Computed values

At the r2SCAN meta-GGA level, B at the Σ5 (310)[001] symmetric tilt grain boundary in bcc Mo (interstitial, 3.19 solute atoms per nm²) (remark: the solute changed the boundary's structure) shows a shortest B-Mo contact of 2.29 Å, a Bader charge of the B solute of -1.14 e and an extra boundary-normal displacement of the grains compared with the clean boundary (positive = expansion) of 0.13 Å.